Simulation summary

intermetallic RuCo<sub>2</sub>Ni<sub>2</sub> in R-3m, #166
functional: MACE-MPA-0 (machine-learned potential)
bulk elastic modulus: 220 GPa